First-principles data

BiCaFeO4 [Pna2_1] / r²SCAN+U / atomic volume: 15 Å^3/atom
CrGe3 [Pmma] / r²SCAN / atomic volume: 20 Å^3/atom